DFT results

hexagonal La2O3 (space group P-3m1), Al on La's site next to interstitial H, charge 0, spin 1/2, about C1 symmetry, nucleus: La with 7 O at 2.41 to 2.99 Å, 3.8 Å from the atom with the most spin
functional: hybrid DFT (HSE06)
remark: this charge is never the stable one; the cell is far too small for this state; the isotropic part lacks core polarization
principal ¹³⁹La hyperfine value (smallest in size): 19.9 MHz
principal ¹³⁹La hyperfine value (middle in size): 20.7 MHz
principal ¹³⁹La hyperfine value (largest in size): 50.0 MHz